orthorhombic Cr2MgO10P2 (Fddd) | r²SCAN+U | electrons per atom (filled shells, Cr 3d) 4.0 | band centre from the Fermi level (filled shells, Cr 3d) -3.78 eV | electrons per atom (filled shells, P 3p) 1.0 | band centre from the Fermi level (filled shells, P 3p) -6.72 eV | electrons per atom (filled shells, O 2p) 5.0 | band centre from the Fermi level (filled shells, O 2p) -4.31 eV